Formula; Space group; Case; Functional; Remark; Result
rhombohedral Be3Mg2STe4; R3m, #160; -; DFT (r2SCAN); -; directionally averaged hole effective mass (harmonic mean) 0.473 m₀
tetragonal BaCdIn3; I-4m2, #119; uniaxial [100] strain of +1%; hybrid DFT (HSE06); -; cell volume per atom 29.8 Å3/atom
rhombohedral AgBa2FO2; R-3m, #166; -; DFT (r2SCAN); -; "crystal density 5.315 g cm⁻³; ⟨dNN⟩ 2.348 angstrom; cell length a 4.186 angstrom; unit cell dimension c 26.78 angstrom; Ag-site bond length averaged over the 2 nearest neighbours 2.027 angstrom"
orthorhombic Al3As3In2P2; Imm2, #44; -; DFT-PBEsol; -; cell volume per atom 23.8 Å3/atom
orthorhombic La3O7Ta; C222_1, #20; -; DFT (r2SCAN); -; "lowest optical phonon frequency at Γ (imaginary shown as negative) 19.76 1/cm; one-third of the trace of the high-frequency dielectric tensor 4.418; n∞ (orientational average) 2.102"
tetragonal AlVZn2; P4/mmm, #123; -; PET-OMAD-S (machine-learned potential); -; cell volume per atom 13.6 Å3/atom
cubic GaRh2V; Fm-3m, #225; -; r²SCAN+SOC; -; "average DOS within approximately ±0.2 eV of the Fermi level 0.998 states/eV per atom; maximum spin magnetic moment on a single atom 1.553 μB; maximum on-site orbital magnetic moment (absolute value) 0.009 μB"
tetragonal MgO5Zn4; I-4, #82; -; DFT-PBEsol; doubtful; "one-third of the trace of the high-frequency dielectric tensor 4.585; n∞ (orientational average) 2.141"
tetragonal AgVZr; P4/nmm, #129; -; PET-OMat-S (machine-learned potential); -; cell volume per atom 18.1 Å3/atom
As2S5; Fdd2; -; SCAN+rVV10; -; cell volume per atom 27.5 Å3/atom
tetragonal GaO2SY; P4mm, #99; -; RPA@r²SCAN; -; enthalpy of formation -2.63 eV per atom
Sr2SbI; R-3m; -; DFT-PBEsol; -; enthalpy of formation -1.41 eV per atom
rhombohedral PSiTl; R3m, #160; -; DFT-PBEsol; -; enthalpy of formation 0.19 eV per atom
hexagonal Nb3Sc; P6_3/mmc, #194; -; DFT (LDA); -; average DOS within approximately ±0.2 eV of the Fermi level 1.313 states/eV per atom
K2MnCl4Br2; I4/mmm; -; PBEsol+DMFT; -; "max. long-lived d moment (PM state) 3.296 μB; max. instantaneous d moment 3.504 μB"
K2Sn2Se5S; P1; -; evGW@r²SCAN; -; computed min. direct gap 3.012 eV